First-principles data

crystal, space group, theory, result, measured
Sr₂Co₂GaC, "Immm, orthorhombic", r2SCAN + spin-orbit coupling, magnetocrystalline anisotropy energy per unit volume 0.22 MJ/m³; magnetocrystalline anisotropy (MCA) 0.081 meV per magnetic atom, -
MnTi₂Te₆, "P3̄m1, trigonal", r2SCAN + spin-orbit coupling, magnetocrystalline anisotropy energy per unit volume 1.74 MJ/m³; magnetocrystalline anisotropy (MCA) 2.7 meV per magnetic atom, -
NbV₅Mn₆, "Cmmm, orthorhombic", r2SCAN + spin-orbit coupling, magnetocrystalline anisotropy energy per unit volume 0.044 MJ/m³; magnetocrystalline anisotropy (MCA) 0.0041 meV per magnetic atom, -
Mo₂CrSi, "Ama2, orthorhombic", r2SCAN + spin-orbit coupling, magnetocrystalline anisotropy energy per unit volume 0.012 MJ/m³; magnetocrystalline anisotropy (MCA) 0.0040 meV per magnetic atom, -
CrNi₅, "Cmmm, orthorhombic", r2SCAN + spin-orbit coupling, magnetocrystalline anisotropy energy per unit volume 0.20 MJ/m³; magnetocrystalline anisotropy (MCA) 0.013 meV per magnetic atom; anisotropy field Ba 0.54 T; dimensionless magnetic hardness (κ) 0.54; upper limit of the energy product 168 kJ/m³, -
MoFe2Ni, I-4m2, r2SCAN + spin-orbit coupling, magnetocrystalline anisotropy energy per unit volume -0.30 MJ/m³; magnetocrystalline anisotropy (MCA) -0.045 meV per magnetic atom, -
MgMnB₄, "Pbam, orthorhombic", r2SCAN + spin-orbit coupling, magnetocrystalline anisotropy energy per unit volume 0.038 MJ/m³, -
NiPd₅Cu₂, "Pbam, orthorhombic", r2SCAN + spin-orbit coupling, magnetocrystalline anisotropy energy per unit volume 0.050 MJ/m³; magnetocrystalline anisotropy (MCA) 0.034 meV per magnetic atom, -
CrRuRhGe, "F4̄3m, cubic", r2SCAN + spin-orbit coupling, magnetocrystalline anisotropy energy per unit volume 0.18 MJ/m³; magnetocrystalline anisotropy (MCA) 0.061 meV per magnetic atom, -
TiFeGe₂, "P4/nmm, tetragonal", r2SCAN + spin-orbit coupling, magnetocrystalline anisotropy energy per unit volume -0.24 MJ/m³; magnetocrystalline anisotropy (MCA) -0.091 meV per magnetic atom, -
Cu₂MnS₃, "Cmc2₁, orthorhombic", r2SCAN + spin-orbit coupling, magnetocrystalline anisotropy energy per unit volume 0.12 MJ/m³; magnetocrystalline anisotropy (MCA) 0.080 meV per magnetic atom; anisotropy field Ba 0.91 T, -
TaCoPd₂, "Amm2, orthorhombic", r2SCAN + spin-orbit coupling, magnetocrystalline anisotropy energy per unit volume 0.030 MJ/m³; magnetocrystalline anisotropy (MCA) 0.011 meV per magnetic atom, -
Fe, "R3̄m, rhombohedral", r2SCAN + spin-orbit coupling, magnetocrystalline anisotropy energy per unit volume -1.14 MJ/m³; magnetocrystalline anisotropy (MCA) -0.086 meV per magnetic atom, Fe (Im-3m): magnetic anisotropy constant 0.048 MJ/m³ (298 K)
ScInIrO6, P-31c, r2SCAN + spin-orbit coupling, magnetocrystalline anisotropy energy per unit volume 6.80 MJ/m³; magnetocrystalline anisotropy (MCA) 4.5 meV per magnetic atom, -
TaCo₂Au, "P4/mmm, tetragonal", r2SCAN + spin-orbit coupling, magnetocrystalline anisotropy energy per unit volume -3.08 MJ/m³; magnetocrystalline anisotropy (MCA) -0.53 meV per magnetic atom, -
MoCrNi₆, "Fmmm, orthorhombic", r2SCAN + spin-orbit coupling, magnetocrystalline anisotropy energy per unit volume 0.29 MJ/m³; magnetocrystalline anisotropy (MCA) 0.16 meV per magnetic atom, -